Computed values

Formula, Space group, System, Functional, Result
CoPt2Ni, -, "(100) film, about 9 Å thick ({110} on the underlying tetragonal axes), with Ru for the outermost Pt", GGA-PBEsol, magnetic moment per atom 1.02 μB/atom
Cs4TeHI, I4mm, "(100) surface, 11.3 Å film", r²SCAN, ionisation energy 2.72 eV
BN, F-43m, "As substituting for B, 1 in 27", r²SCAN, "unit-cell parameter a 3.667 Å; doped-site bond distance d_avg, averaged over the 4 nearest neighbours 1.909 Å; relative variation of the volume per atom 4.862 %"
BiSbTe, No. 62, -, HSE, theoretical max. energy gap near EF 0.264 eV; theoretical ε(lowest unoccupied) − ε(highest occupied) 0.264 eV
Hg2SnCdSe4, No. 31, "(110) face, 11.4 Å thin film", HSE12s, electron affinity (EA) 3.69 eV
MoHfGe, No. 157, "scandium replacing hafnium (Sc_Hf), site fraction 1/9", r²SCAN, energy of substitution 0.18 eV
BiSnTi4N2, No. 187, "(11-20) face, 6.4 Å thin film", GGA-PBEsol, electron work function 3.79 eV
SnNi4SiO8, No. 216, -, r²SCAN, electron band mass 0.35 m_e